LaOF(001) [P4/nmm] with a SrRuO3(010) [Pnma] overlayer | r2SCAN+rVV10 (remark: this method failed a lab check: work of separation) | interfacial work of separation: 2.04 J/m2
Pca21 ZrO2(100) on Ibam Ba2ZnBi2(010) | r2SCAN+rVV10 | interfacial work of separation: 0.88 J/m2 | closest atomic contact across the interface: 2.67 Å | interface dipole Δ: 0.74 eV
ZnTe(110) [F-43m] with a Ti5Si3(10-10) [P6_3/mcm] overlayer | r2SCAN+rVV10 (remark: this method failed a lab check: work of separation) | interfacial work of separation: 1.96 J/m2
MgGeP2(100) [I-42d] with a MgSiAs2(100) [I-42d] overlayer, coincidence cell 2 | r2SCAN+rVV10 | interfacial work of separation: 2.21 J/m2 | minimum atom–atom separation across the interface: 2.25 Å | interface dipole Δ: 0.05 eV
F-43m GaAs(110) on I-42d CdSiAs2(110) | r2SCAN+rVV10 | interfacial work of separation: 1.55 J/m2 | minimum atom–atom separation across the interface: 2.40 Å | interface dipole Δ: 0.08 eV
interface between Rh(111) and MnP-structured NiSi(111) | r2SCAN+rVV10 (remark: this method failed its lab check) | interfacial work of separation: 4.70 J/m2 | work of adhesion (capped at twice the metal surface energy): 4.70 J/m2 | wetting angle: 40 degrees
PbS(110) [Fm-3m] with a NiAs(10-10) [P6_3/mmc] overlayer | r2SCAN+rVV10 (remark: this method failed a lab check: work of separation) | interfacial work of separation: 0.63 J/m2
MgPd(100) [Pm-3m] with a FeNi3(100) [Pm-3m] overlayer | r2SCAN+rVV10 | interfacial work of separation: 3.33 J/m2 | closest atomic contact across the interface: 2.39 Å | Φ(FeNi3) − Φ(MgPd): 0.26 eV